DFT results

r2SCAN shifted to the HSE06 gap run on Ni2In-type CaH2 (No. 194) finished: computed excess of the optical onset over the energy gap = 1.94 eV, E_onset (direct absorption, α = 10/μm) = 3.53 eV, optical absorption coefficient for vertical transitions at a wavelength of 589 nm = 0.00 per μm, ideal solar conversion efficiency of a 0.5 micron thick PV cell without phonon-assisted absorption = 0.5 %